DFT results

1. C₂Cr₄GeIn in P-6m2: HISS density of states within about 0.4 eV of the Fermi energy 0.285 states/eV per atom
2. Al₄IrNi₂Pt in C2/m: DFT-HSE06 density of states within about 0.4 eV of the Fermi energy 0.306 states/eV per atom
3. Tl4Cr2F2I5Cl in C2/m: DFT-PBEsol density of states within about 0.4 eV of the Fermi energy 0.199 states/eV per atom, spin polarization ratio near the Fermi energy 96.24 %, shear modulus (VRH average) 7.62 GPa, Young's modulus E in the Hill approximation 20.99 GPa, highest phonon frequency at q = 0 for the cell used in the calculation 375.8 cm⁻¹, largest on-site spin moment 3.256 μB
4. IrSiTi in Pnma, Au substituting for Ir (Au_Ir), 1 in 8: OFR2 density of states within about 0.4 eV of the Fermi energy 0.630 states/eV per atom
5. AlCu₄Sc in F-43m: DFT (LDA) density of states within about 0.4 eV of the Fermi energy 0.289 states/eV per atom
6. Al₄Pt₂TaTi in Pmm2: AM05 density of states within about 0.4 eV of the Fermi energy 0.682 states/eV per atom
7. L12 Pt3In in Pm-3m: rMS-RPBEl density of states within about 0.4 eV of the Fermi energy 0.677 states/eV per atom
8. beta-Si₂Th, neutral Si self-interstitial (Siᵢ), 24-atom cell: r2SCAN+SOC density of states within about 0.4 eV of the Fermi energy 0.550 states/eV per atom
9. C15 Laves phase TaV₂: SCAN density of states within about 0.4 eV of the Fermi energy 1.295 states/eV per atom
10. C₄MoTi₃ in R-3m, neutral C vacancy defect (Vac_C) (next to 6 Ti), 32-atom cell: DFT-PBEsol density of states within about 0.4 eV of the Fermi energy 0.338 states/eV per atom
11. Au₃Pt₅Ti in Imm2: HISS density of states within about 0.4 eV of the Fermi energy 0.382 states/eV per atom
12. Au₂Nb in P6/mmm, Cr substituting for Nb (Cr_Nb), 1 in 9: DFT-PBEsol density of states within about 0.4 eV of the Fermi energy 0.427 states/eV per atom, spin polarization ratio near the Fermi energy 16.21 %, total spin moment m_s of the cell 2.947 μB, largest on-site spin moment 3.239 μB
13. AlCuIrRu in P4mm: r2SCAN+SOC density of states within about 0.4 eV of the Fermi energy 0.700 states/eV per atom
14. AlTe₄Zn₂ in P-42m: DFT-HSE06 density of states within about 0.4 eV of the Fermi energy 0.504 states/eV per atom
15. Au₁₂InPd₃ in P4/mmm, Ni substituting for Pd (Ni_Pd) (site 1 of 2), 1 in 6: DFT-r2SCAN density of states within about 0.4 eV of the Fermi energy 0.377 states/eV per atom
16. AgAuTi₄ in P4/mmm, neutral Au vacancy defect (Vac_Au), 24-atom cell: TM density of states within about 0.4 eV of the Fermi energy 0.821 states/eV per atom